Calculations on EtSH adsorbed on Si0.5Ge0.5(100)-(2×1), with one H on each dimer atom (molecularly adsorbed at 0.82 per nm²) with rev-vdW-DF2//r²SCAN+rVV10 (remark: not checked against measurements; one random arrangement of the alloy) yield a binding energy to the surface (negative if bound) of -0.27 eV. With DFT (r2SCAN), we obtain for a-Al2O3/a-SiO2 interface with a nearby oxygen vacancy (z = 5.9 Å into a-SiO2 (z = 0 at interface 1), bonding neighbors: 2 Si) (remark: one site in one model; not converged with the cell's size; the same calculation in HSE06 missed its lab check) an effective Hubbard correlation energy U of the defect at charge +1 of 0.17 eV, an effective Hubbard correlation energy U of the defect at charge 0 of 2.95 eV and an effective Hubbard correlation energy U of the defect at charge -1 of 0.51 eV. With transition-state theory on rev-vdW-DF2//r²SCAN+rVV10, we obtain for butylphosphonic acid adsorbed on methyl-terminated amorphous SiO2 with residual OH (2.8 Si-CH3 and 1.4 OH per nm²), a model of SiOCH (1.45 nm² supercell) (remark: not checked against measurements; one patch of a glass that a learned potential made; the slab may have a lower form) a kB T² d ln k_des/dT for molecular desorption at 250 °C of 1.10 eV, a common logarithm of k_des in s⁻¹ for the molecularly adsorbed species leaving intact at 150 °C of 6.4, a common logarithm of k_des in s⁻¹ for the molecularly adsorbed species leaving intact at 250 °C of 8.9, a common logarithm of k_des in s⁻¹ for the molecularly adsorbed species leaving intact at 350 °C of 10.6 and a common logarithm of k_des in s⁻¹ for the molecularly adsorbed species leaving intact at 450 °C of 11.8. With ωB97M-V//ωB97X-D3(BJ), we obtain for the gas-phase dissociation BCl2(StBu)⁺ → BCl(StBu)⁺ + Cl (remark: not checked against measurements) a dissociation energy at 0 K of 2.25 eV. With LAK on r²SCAN geometries, we obtain for a Ga atom (bonded to 4 O at 1.84 to 1.87 Å) in amorphous In-Ga-Zn-O (In:Ga:Zn = 5:1:3) (pristine structure from quench run 4) (remark: such values missed their lab check; a learned potential made the glass) a ⁷¹Ga quadrupolar coupling constant C_Q of -10.7 MHz. Calculations on the gas-phase ion-pair formation e⁻ + SiH3(StBu) → SiH3⁻ + StBu⁺ (rearranged) + e⁻ with ωB97M-V//ωB97X-D3(BJ) (remark: not checked against measurements) yield a thermodynamic threshold (T = 0 K) of 8.51 eV. Calculations on oxygen on a lattice site in tellurium-I with r²SCAN+rVV10 yield a nearest-neighbour distance dNN of O (neighbour: Te), charge 0 of 2.03 Å, an off-center displacement of O (charge state 0) of 1.04 Å, a nearest-neighbour distance dNN of O (neighbour: Te), charge -2 of 1.91 Å and an off-center displacement of O (charge state -2) of 1.19 Å. With DFT (r2SCAN), we obtain for a suspended (110)-oriented film, 3.04 nm in thickness, of NiAl (nickel monoaluminide) in Pm-3m, no. 221 (slab of 15 atomic layers, ordered F adlayer (8.6 atoms/nm²) on the top surface, 300 K, transport along [001], projected onto atomic spheres) a fraction of the ballistic conductance carried by layer 12 from the top (Al/Ni) of 6.5 %, a fraction of the ballistic conductance carried by layer 13 from the top (Al/Ni) of 7.1 %, a fraction of the ballistic conductance carried by layer 14 from the top (Al/Ni) of 7.1 % and a fraction of the ballistic conductance carried by layer 15 from the top (Al/Ni) of 8.1 %. Calculations on an O atom (bonded to 1 In, 1 Ga and 1 Zn; to 2 In, 1 Ga and 1 Zn without the defect; 2.63 Å from the defect) at an O vacancy (charge +2; the missing O was bonded to 1 In, 1 Ga and 2 Zn; nearest metals In at 2.4 Å, Zn at 2.4 Å, Ga at 2.6 Å, Zn at 3.0 Å and Zn at 3.2 Å) in amorphous InGaZnO4 cooled from the melt at 270 K/ps with HSE06 on r²SCAN geometries (remark: such values missed their lab check; a learned potential made the glass) yield a ¹⁷O quadrupole coupling constant (C_Q) of 5.19 MHz. Calculations on gaseous CH3NHCCH (10 Pa partial pressure, N2 buffer gas at 100 Pa) with unimolecular rate theory on CCSD(T)//PBE0-D3(BJ) (remark: the same calculation in ωB97M-V missed its lab check on main-group rates; faster routes may be missing) yield a lg(k_upper / s⁻¹) at 100 °C, one-step unimolecular decomposition, sum over channels of -21.1, a lg(k_upper / s⁻¹) at 200 °C, one-step unimolecular decomposition, sum over channels of -13.0, a lg(k_upper / s⁻¹) at 300 °C, one-step unimolecular decomposition, sum over channels of -8.0, a lg(k_upper / s⁻¹) at 400 °C, one-step unimolecular decomposition, sum over channels of -4.5 and a lower-limit temperature for total one-step unimolecular decomposition at 0.01 s⁻¹ of 505 °C. Calculations on the step along [1-11] on the (110) surface of RuAl in Pm-3m (unreconstructed, one layer high) with RPBE on rescaled PBEsol geometries (remark: the same calculation in r2SCAN+rVV10 missed its lab check) yield an E_step per unit length (extrapolated to L → ∞ from terrace widths L = 6.1–13.4 Å) of 139.0 meV/Å. With ωB97M-V//ωB97X-D3(BJ), we obtain for the gas-phase dissociation GaMe2(OSiMe3) → GaMe2 + OSiMe3 (remark: not checked against measurements) a bond dissociation energy (BDE) at 0 K of 4.83 eV.